Calculated properties

According to PBEsol+D3, monoclinic ordered SnS0.75Se1.25 (Cm, #8) (remark: doubtful: it includes the strain energy of another functional's geometry) has a formation energy of -0.41 eV/atom.

According to PBE+U, CsGdZnTe3 (P21/m) has a formation energy of -1.31 eV/atom.

At the LDA level, monoclinic ZrTa3Si4 (Pm, #6) (remark: doubtful: it includes the strain energy of another functional's geometry) shows a formation energy of -0.58 eV/atom.

At the revPBE level, orthorhombic WVC2 (Pmm2, #25) shows a formation energy of -0.13 eV/atom.